TiPtSSe3 [P3m1, no. 156] / r2SCAN+D3(BJ) / ρ: 6.653 g/cm^3 / mean nearest-neighbour distance: 2.489 Å / lattice constant a: 3.604 Å / c lattice constant: 11.36 Å / ⟨d⟩ from the Ti site to its 6 NNs: 2.514 Å
Rh6ZnGaSn4 [P6/mmm, no. 191] / PBEsol / ρ: 9.189 g/cm^3 / mean nearest-neighbour distance: 2.674 Å / lattice constant a: 5.462 Å / c lattice constant: 8.586 Å / ⟨d⟩ from the Rh site to its 10 NNs: 2.704 Å
A15 Mo3Si [Pm-3n] / r2SCAN / ρ: 9.001 g/cm^3 / mean nearest-neighbour distance: 2.515 Å / lattice constant a: 4.885 Å / ⟨d⟩ from the Mo site to its 14 NNs: 2.839 Å [experiment: density = 8.97 g/cm³ (A15, from lattice constants, X-ray), a = 4.89 Å (cubic)]
BeZn3Se4 [Pm] / r2SCAN / ρ: 5.079 g/cm^3 / mean nearest-neighbour distance: 2.349 Å / lattice constant a: 6.432 Å / b lattice parameter: 3.905 Å / c lattice constant: 6.784 Å / lattice parameter β (conventional cell): 90.03 degrees